{"formula": "Al1 In1 N3 Sc1", "sg": "Cm, no. 8", "case": "Cm order with 57% unlike pairs", "xc": "PBE", "ΔE relative to the Cc configuration [meV per atom]": 5.412}